First-principles data

reaction MoO2(acac)2* → MoO2(acac)* + acac* on Mo(110) precovered with 9.1 NH per nm², 1.75 nm² cell, acac: acetylacetonate by r2SCAN+rVV10//rev-vdW-DF2 (remark: the same calculation in rev-vdW-DF2 missed its lab check on clean surfaces' barriers; the layer has a lower arrangement that the search missed; the barrier may be too high, as the path starts above the reactants' lowest state; the layer rearranges into a higher form than its reference, and a lower one may exist; any barrier to entering the layer is left out; only an estimate, as no saddle converged) => ETS − E(gas-phase reactant) -2.99 eV
formation of 2 NH₂* from N₂H₄* on Rh(111) at a precoverage of 9.9 CO nm⁻², slab area 1.01 × 10⁻¹⁴ cm² per cell by optB88-vdW//rev-vdW-DF2 (remark: the same calculation in rev-vdW-DF2 missed its lab check on clean surfaces' barriers; any barrier to entering the layer is left out) => ETS − E(gas-phase reactant) -0.82 eV
the reaction Ir(hfac)(CO)2* → Ir(CF3C(O)CC(CF3)O)(CO)2* + H* on Ir(111) precovered with 11.2 Al per nm², 1.61 nm² cell, hfac: hexafluoroacetylacetonate by optB88-vdW//rev-vdW-DF2 (remark: the same calculation in rev-vdW-DF2 missed its lab check on clean surfaces' barriers; the surface itself rearranges; the layer rearranges into a higher form than its reference, and a lower one may exist; the search may have missed a lower arrangement of the layer; only an estimate, as no saddle converged; further bonds break past the saddle) => ETS − E(gas-phase reactant) -3.61 eV
conversion of surface-bound HCOOH to surface-bound COOH and one H adatom on Ru(0001) with acac preadsorbed at an areal density of 2.5 nm⁻², 1.59 nm² cell, acac: acetylacetonate by optB88-vdW//rev-vdW-DF2 (remark: the same calculation in rev-vdW-DF2 missed its lab check on clean surfaces' barriers; any barrier to entering the layer is left out; the saddle is mainly another motion than the bond's breaking) => ETS − E(gas-phase reactant) -0.50 eV